Simulation summary

BaMg3La2 [P4/mmm] | revTPSS | DOS near E_F (about ±0.4 eV): 1.022 states/eV per atom
In4NAs3 [Pmm2] | rMS-RPBEl | DOS near E_F (about ±0.4 eV): 0.063 states/eV per atom